Computed values

When LaAl3 (Pm-3m) is calculated with vdW-DF2, the volume is 24.0 Å³ per atom.
When orthorhombic Ge2Si2TiV (F222) is calculated with HSE06, the formation energy is -0.40 eV per atom.
We ran PET-MAD-S 1.6 (machine-learned potential) on monoclinic HfReS8Sn2 (C2/m) (remark: without LO-TO splitting) and found that its highest zone-center phonon frequency is 364 cm⁻¹.
We ran HISS on orthorhombic platinum silicide and found that its computed band gap is 0.00 eV. In the lab, it shows a band gap of 0 eV (B31, a metal, no gap).
When trigonal CrSe8V3 (P-3m1) is calculated with PBEsol+DMFT, the largest lasting moment of a d shell in the paramagnet is 2.824 μB and the largest instantaneous moment of a d shell is 3.149 μB.
When trigonal CaO8Zn7 (P3m1) is calculated with AM05, the mean electron effective mass is 0.19 electron masses.
When monoclinic K2LiNaO4Zn2 (Cm) is calculated with PBE0-1/3+SOC, the computed smallest direct gap is 4.838 eV.
When CsLaTe2 (R-3m) is calculated with optB88-vdW, the lowest optical phonon at the zone centre (negative if imaginary) is 54.73 cm⁻¹.
When tetragonal ordered Mg3Al0.5In0.5 (P4/mmm) is calculated with PBEsol, the bulk modulus is 45 GPa.
We ran rev-vdW-DF2 on Ti2Pd3 (C2/m) and found that its density of states within about 0.2 eV of the Fermi level is 1.064 states/eV per atom.
We ran r2SCAN+D3(BJ)-ATM on monoclinic AuCuRb2Se2 (C2/m) (at the lattice parameters of Cs2AuCuSe2) and found that its lowest optical phonon at the zone centre (negative if imaginary) is 24.93 cm⁻¹, its mean electronic relative permittivity is 4.152 and its long-wavelength refractive index (mean over directions) is 2.038.
When MgHg3ZnTe5 (R3m) is calculated with PET-OMat-S (machine-learned potential), the volume is 35.0 Å³ per atom.
We ran evGW0@r2SCAN on orthorhombic HfO4Sr2 (Pbam) and found that its computed band gap is 5.32 eV.
When triclinic Cl6PdS2 (P-1) (at 3 GPa) is calculated with HSE12, the computed smallest direct gap is 3.325 eV.
When Ruddlesden–Popper O7Sr3Ti2 (I4/mmm) ([100]–[001] shear strain: +2.25%) is calculated with RS-DDH, the computed smallest direct gap is 4.062 eV.
We ran r2SCAN on tetragonal AsO8VY2 (I-4m2) and found that its bulk modulus is 141 GPa.
We ran r2SCAN on trigonal B2GaNP2 (P3m1) and found that its density is 3.933 g/cm³, its mean distance to the nearest neighbour is 1.835 Å, its lattice constant a is 3.205 Å, its lattice constant c is 7.940 Å and its mean distance from the P site to its first shell of neighbours is 1.970 Å.
We ran optPBE-vdW on Bi2TaNbO8 (P2) and found that its longitudinal speed of sound in a polycrystal is 4.633 km/s, its transverse speed of sound in a polycrystal is 2.460 km/s and its elastic Debye temperature is 341.7 K.
We ran r2SCAN on monoclinic Cu2HgSeSnTe3 (Cm) (remark: without LO-TO splitting) and found that its highest zone-center phonon frequency is 204 cm⁻¹.
When SnZrSi2O7 (C2) is calculated with SevenNet-0 (machine-learned potential), the volume is 13.2 Å³ per atom.
We ran PET-OMat-S (machine-learned potential) on tetragonal CuInSn (P4/nmm) and found that its lowest optical phonon at the zone centre (negative if imaginary) is 53.21 cm⁻¹.
We ran r2SCAN on monoclinic TaTi (P21/m) and found that its density of states within about 0.2 eV of the Fermi level is 1.278 states/eV per atom, its mean Fermi velocity is 2.732 10⁵ m/s, its Drude plasma energy (mean over directions) is 4.455 eV and its resistivity times mean free path, ρλ (mean over directions) is 8.979 10⁻¹⁶ Ω m².
When trigonal Al4As3In2Sb3 (P3m1) is calculated with HSEsol, the computed band gap is 0.37 eV.
When monoclinic Cl4HgPb2 (C2/m) is calculated with PBEsol, the transverse speed of sound in a polycrystal is 0.925 km/s and the elastic Debye temperature is 94.57 K.